Simulation summary

Zn2SnO4 (P4122) with 6.25% W substitution for Zn (1.5×10²¹ cm⁻³), neutral impurity under periodic boundary conditions, site surrounded by 6 O, site-symmetry group 2, cell held at the undoped r2SCAN lattice, without spin-orbit coupling by LAK on r2SCAN geometries (remark: not checked against measurements) => VBM energy of the doped crystal relative to the pristine VBM, after alignment at the host cores -0.090 eV, spectral weight PKm(k) of the valence band edge state 85 %, proportion of the VBM wavefunction residing on W 0.3 %, spin splitting at the top of the valence band (E_minority − E_majority) 0.020 eV, change in CBM energy due to doping, with the host atom cores as reference -0.067 eV, Bloch character retained by the conduction band edge 74 %
2H polytype of MoTe2 (P63/mmc) with rhenium replacing 12.5% of the molybdenum (1.6×10²¹ dopant atoms per cm³), bulk, supercell with neutral dopants, fixed undoped r2SCAN+rVV10 lattice, Wyckoff site symmetry mm2, spin-orbit coupling omitted by HSE06 on r2SCAN+rVV10 geometries (remark: not checked against measurements; another form is close in energy, and other methods may prefer it) => VBM energy of the doped crystal relative to the pristine VBM, after alignment at the host cores -0.078 eV, spectral weight PKm(k) of the valence band edge state 94 %, proportion of the VBM wavefunction residing on Re 6.8 %, spin splitting at the top of the valence band (E_minority − E_majority) 0.100 eV